Computed values

Within DFT-LDA, a neutral missing oxygen atom (Va_O) (2-fold site) in orthorhombic V2ZnO6 (Amm2, #38) (36-atom supercell, referenced to the pure elements) (remark: doubtful: it includes the strain energy of another functional's geometry) is found to have a formation enthalpy of 4.8 eV.
Within DFT (PBEsol), trigonal Ni2ZrLaGe2 (P-3m1, #164) is found to have a density of states within about 0.4 eV of the Fermi energy of 0.602 states/eV per atom.
Within HSE06 hybrid DFT, trigonal CdAg3KC6N6 (P312, #149) is found to have a lattice parameter along the a axis of 7.199 Å and a cell parameter along the c axis of 8.211 Å.
A sodium-on-calcium substitution (Na_Ca) in orthorhombic Al4Ni2ScCa (Amm2, #38) (1 of 4 replaced) was studied in r2SCAN+rVV10, where its substitution energy E_sub equals 1.3 eV.
Within DFT (PBEsol), a neutral missing silicon atom (v_Si) (site 3 of 3) in tetragonal Ge4Si3 (I-4m2, #119) (supercell of 28 atoms, under silicon-rich conditions) is found to have a formation enthalpy of 2.5 eV.
Within r2SCAN+rVV10, the hexagonal Al3CoLa3Si2(10-10) surface (P-62m, #189) (12.2 Å thick) is found to have a density of states within about 0.2 eV of the Fermi energy of 0.539 states/eV per atom.
Neutral oxygen at an interstitial site (O_i) in stannite MnCu2GeSe4 (32-site supercell) was studied in DFT (PBEsol), where its density of states within about 0.4 eV of the Fermi energy equals 0.225 states/eV per atom, its spin polarization ratio near the Fermi energy equals 21.45 %, its total spin moment m_s of the cell equals 19.35 Bohr magnetons and its maximum spin magnetic moment on a single atom equals 4.050 Bohr magnetons.
Within HSE06 hybrid DFT, triclinic ordered Al0.75Ga0.25P0.5As0.5 (P-1, #2) is found to have a formation energy from the elements of -0.4 eV per atom.
A neutral missing gallium atom (v_Ga) (next to 4 N) in monoclinic Al3GaN3P (Cm, #8) (32-atom supercell, referenced to the pure elements) was studied in DFT-LDA (remark: doubtful: it includes the strain energy of another functional's geometry), where its formation enthalpy equals 5.8 eV.
Within SOGGA, TaMoRuCoRh4 (Amm2) is found to have a formation energy from the elements of -0.3 eV per atom.
An aluminum-on-germanium substitution (Al_Ge) (4-fold site) in a sheet of Ge2Te3 (doped with 25% aluminum) was studied in r2SCAN meta-GGA, where its lattice parameter along the a axis equals 6.960 Å, its height difference Δz between the highest and lowest atoms equals 3.690 Å, its mean distance between the dopant and its 4 nearest neighbours equals 2.566 Å and its ΔA_atom/A_atom equals -0.100 %.
An oxygen-on-nitrogen substitution (O_N) (next to 1 Al, 1 In and 4 Sc) in orthorhombic ordered Sc0.625In0.25Al0.125N (C222, #21) (1 of 16 replaced) was studied in MACE-MPA-0 (machine-learned potential), where its substitution energy E_sub equals -3.1 eV.
Within r2SCAN+SOC, the tetragonal BiHfMg(100) surface (P4/nmm, #129) (6.5 Å thick) is found to have a density of states within about 0.2 eV of the Fermi energy of 0.608 states/eV per atom.
A cadmium-on-zinc substitution (Cd_Zn) (next to 3 Hf, 8 Ni and 3 Zn) in trigonal Zn2Ni3Hf (P-3m1, #164) (1 of 12 replaced) was studied in HSE06 hybrid DFT, where its substitution energy E_sub equals 0.7 eV.
Within r2SCAN meta-GGA, the monoclinic Sn4AuPd2(110) surface (C2/m, #12) (3.7 Å thick) is found to have a vacuum work function of 4.4 eV.
C substituting for N in Ga4Al2N3P3 (R3) (1 in 6) was studied in DFT (PBEsol), where its calculated electronic gap between occupied and empty levels equals 0.000 eV.
A neutral missing arsenic atom (v_As) in hexagonal Al2SrAs2 (P6_3/mmc, #194) (40-site supercell) was studied in r2SCAN meta-GGA (remark: doubtful: the moment doesn't fit the electron count, so bands are partly filled on this k-mesh), where its total spin moment m_s of the cell equals 0.864 Bohr magnetons and its maximum spin magnetic moment on a single atom equals 0.041 Bohr magnetons.
Zr substituting for In (site 2 of 6) in In2NP (P3m1) (1 in 18) was studied in r2SCAN meta-GGA (remark: doubtful), where its substitution energy E_sub equals -1.8 eV.
Within r2SCAN meta-GGA, a neutral missing copper atom (v_Cu) in tetragonal In2Cu (I4_1/acd, #142) (24-site supercell) is found to have a density of states within about 0.4 eV of the Fermi energy of 0.313 states/eV per atom.
Within r2SCAN+D3(BJ)-ATM, a tin-on-tellurium substitution (Sn_Te) in zinc-blende BeTe (1 of 27 replaced) (remark: doubtful) is found to have a substitution energy E_sub of 3.5 eV.
the orthorhombic Co2Sc7Se2(010) surface (Imm2, #44) (20.7 Å thick) was studied in DFT-LDA (remark: doubtful: it includes the strain energy of another functional's geometry), where its surface energy σ equals 1.9 J/m2.
A silicon-on-aluminum substitution (Si_Al) (12-fold site) in tetragonal Al3Co3Ti2 (P4mm, #99) (1 of 12 replaced) was studied in r2SCAN+SOC, where its density of states within about 0.4 eV of the Fermi energy equals 0.574 states/eV per atom.
The (0001) surface of Mg3Bi2 (R-3c) (8.6 Å film) was studied in r2SCAN meta-GGA, where its E_vac − E_VBM equals 4.4 eV.
A silver-on-rhodium substitution (Ag_Rh) in cubic PtRhFeMg (F-43m, #216) (1 of 8 replaced) was studied in r2SCAN meta-GGA, where its substitution energy E_sub equals 1.2 eV.